Ta<sub>2</sub>NbMo<sub>3</sub> (#166) by DFT (PBEsol) → bulk modulus 235 GPa
Nb<sub>2</sub>W (#139) by PET-OMAD-S (machine-learned potential) → bulk modulus 185 GPa
Li2AgBiBr6 (R3) by PET-MAD-S 1.6+D3(BJ) (machine-learned potential) → bulk modulus 26 GPa
NaBeAs (#129) by DFT (PBEsol) → bulk modulus 47 GPa
K<sub>2</sub>Ag<sub>2</sub>TiSe<sub>4</sub> (#21) by DFT (PBEsol) → bulk modulus 26 GPa
TaSiC<sub>2</sub> (#160) by SevenNet-0 (machine-learned potential) → bulk modulus 196 GPa
Cs<sub>4</sub>BeSb<sub>2</sub> (#166) by DFT (PBEsol) → bulk modulus 12 GPa
K<sub>3</sub>Ta<sub>2</sub>AsO<sub>9</sub> (#164) by DFT (PBEsol) → bulk modulus 194 GPa
V<sub>2</sub>MoAl (#131) by PET-OMAD-S (machine-learned potential) → bulk modulus 177 GPa
SnPb<sub>2</sub>O<sub>6</sub> (#12) by DFT (PBEsol) → bulk modulus 86 GPa
Sn<sub>5</sub>Se<sub>4</sub>Te (#71) by DFT (PBEsol) → bulk modulus 54 GPa
MgZn<sub>3</sub>Se<sub>2</sub>Te<sub>2</sub> (#38) by DFT (PBEsol) → bulk modulus 52 GPa
FrPdH (#63) by PET-MAD-S 1.6 (machine-learned potential) → bulk modulus 18 GPa
Al<sub>2</sub>SnSi<sub>3</sub>O<sub>11</sub> (#1) by r2SCAN+D3(BJ) → bulk modulus 58 GPa
PbZn<sub>3</sub>Se<sub>2</sub>Te<sub>2</sub> (#6) by PET-OMat-S (machine-learned potential) → bulk modulus 31 GPa
SrMgZn<sub>2</sub> (#166) by MACE-MPA-0 (machine-learned potential) → bulk modulus 31 GPa